Simulation summary

## K2Sb4S7 [C2/c]
r2SCAN+rVV10 results
B0: 23 GPa

## In(TeO3)F [P2_1/c, #14]
HSE06+D3 results
calculated lowest direct bandgap: 5.14 eV
calculated band gap including spin-orbit coupling: 4.36 eV
ρ: 5.60 g/cc
E_hull (compound itself excluded from the hull): 22 meV per atom

## Ta4BeB3(111) surface [Pmm2, #25], slab: large
the study of adsorption in BEEF-vdW (on RPBE's structures) results
standard deviation of the oxygen adsorption energy over the BEEF-vdW ensemble: 0.28 eV

## Sc3AsS [Pnma, #62]
GGA-PBEsol results
ρ: 4.35 g/cc
E_hull (compound itself excluded from the hull): 6 meV per atom
D(EF): 0.92 per eV per atom